DFT results

compound	system	method	remark	result
unsupported r-HfO2(111) film (R3, 5 cation layers)	indexed on a 5.1 × 5.1 × 5.1 Å cell, 4 H2O adsorbed on each face per 44 Å² cell, faces labelled by the as-cut polarization	LDA on r²SCAN+rVV10 geometries	not checked against measurements; the film left that phase as it relaxed, and what it became depends on the search; some molecules are loosely bound and turn easily; sensitive to the arrangement of H	vacuum level difference between the polar faces (positive minus negative) 0.79 eV
free-standing (111) slab of polar orthorhombic (Pca21) Hf0.5Zr0.5O2 with 5 cation layers	1:1 replacement of O with NH on both faces, 4 per face per 45 Å² cell, Hf and Zr occupying alternate planes, polar along c	r²SCAN+rVV10	not checked against measurements; sensitive to the arrangement of H	vacuum level difference between the polar faces (positive minus negative) -1.32 eV; IE shift vs. bare film (from bulk Ev, avg. of both faces) -1.86 eV